First-principles data

* orthorhombic FeOCl (ferric oxychloride) in Pmmn, #59, freestanding sheet, 1L: LDA (remark: not the ground state) density of states within about 0.2 eV of the Fermi level 1.211 states/eV per atom, spin polarisation near the Fermi level -46.19 %, largest spin moment on one atom 3.111 μB
* hexagonal HfTe2 (hafnium ditelluride) in P6_3mc, #186, freestanding sheet, 2 monolayers: PBE+D3(BJ) density of states within about 0.2 eV of the Fermi level 0.284 states/eV per atom
* orthorhombic TaFeP in Pnma, #62, (010) slab, 3.5-Å-thick slab: LDA (remark: doubtful) density of states within about 0.2 eV of the Fermi level 1.033 states/eV per atom
* LuS, (001) film, about 11 Å thick, with Zr for the outermost Lu: r2SCAN density of states within about 0.2 eV of the Fermi level 0.507 states/eV per atom
* cubic YB6 (yttrium hexaboride) in Pm-3m, #221: r2SCAN density of states within about 0.2 eV of the Fermi level 0.117 states/eV per atom
* orthorhombic Hf2TiN3 in Immm, #71, (010) slab, 8.9-Å-thick slab: PBE density of states within about 0.2 eV of the Fermi level 0.507 states/eV per atom
* orthorhombic TiGe2 (titanium digermanide) in Immm, #71: optB86b-vdW density of states within about 0.2 eV of the Fermi level 0.560 states/eV per atom, mean Fermi velocity 5.502 10⁵ m/s
* In (indium), slab model of the (0001) surface, roughly 14 Å in thickness, outermost In sites occupied by Bi: PBE density of states within about 0.2 eV of the Fermi level 0.614 states/eV per atom
* tetragonal TiAl (titanium aluminide) in P4/nmm, #129, (100) slab, 7.0-Å-thick slab: LDA density of states within about 0.2 eV of the Fermi level 0.915 states/eV per atom
* monoclinic TaSnS4 in P2/m, #10, freestanding sheet, 1L: r²SCAN+D3(BJ) density of states within about 0.2 eV of the Fermi level 0.419 states/eV per atom
* monoclinic Ni2GeSi in P2_1/m, #11: PBE density of states within about 0.2 eV of the Fermi level 0.315 states/eV per atom
* tetragonal CoNiIn2 in P4/mmm, #123, (110) slab, 6.6-Å-thick slab: PBEsol density of states within about 0.2 eV of the Fermi level 0.779 states/eV per atom, spin polarisation near the Fermi level -19.43 %, largest spin moment on one atom 0.625 μB
* C54 TiSi2 in Fddd: WC density of states within about 0.2 eV of the Fermi level 0.362 states/eV per atom
* monoclinic TaWS3Se in C2/m, #12, freestanding sheet, 2 monolayers: r²SCAN+rVV10 density of states within about 0.2 eV of the Fermi level 0.416 states/eV per atom
* hexagonal Au2AgSn in P-6m2, #187, (11-20) slab, 6.2-Å-thick slab: LDA density of states within about 0.2 eV of the Fermi level 0.378 states/eV per atom
* Ti (titanium), slab model of the (0001) surface, roughly 9 Å in thickness, outermost Ti sites occupied by Ag: PBE density of states within about 0.2 eV of the Fermi level 1.095 states/eV per atom
* YMnAl, slab model of the (100) surface, ca. 10 Å thick, in the ordered crystal's own setting: PBEsol density of states within about 0.2 eV of the Fermi level 0.992 states/eV per atom, spin polarisation near the Fermi level -18.06 %, largest spin moment on one atom 2.670 μB
* LiC6 in P6/mmm: PBE+D3 density of states within about 0.2 eV of the Fermi level 0.158 states/eV per atom
* orthorhombic IrCoSi2 in Pmc2_1, #26, (010) slab, 12.4-Å-thick slab: PBE (remark: doubtful) density of states within about 0.2 eV of the Fermi level 0.399 states/eV per atom
* orthorhombic NbMo in Cmmm, #65, (010) slab, 13.6-Å-thick slab: PBE density of states within about 0.2 eV of the Fermi level 0.790 states/eV per atom
* monoclinic tricobalt tetraselenide: PBE density of states within about 0.2 eV of the Fermi level 0.773 states/eV per atom, spin polarisation near the Fermi level -10.47 %, largest spin moment on one atom 0.175 μB
* monoclinic NiBi2 in C2/m, #12, (001) slab, 16.4-Å-thick slab: PBEsol density of states within about 0.2 eV of the Fermi level 0.538 states/eV per atom
* tetragonal Ti4CN in I-4m2, #119, (100) slab, 6.2-Å-thick slab: LDA density of states within about 0.2 eV of the Fermi level 0.761 states/eV per atom
* orthorhombic PdCuSn2 in Pnnm, #58, (010) slab, 14.1-Å-thick slab: RPBE (remark: doubtful) density of states within about 0.2 eV of the Fermi level 0.479 states/eV per atom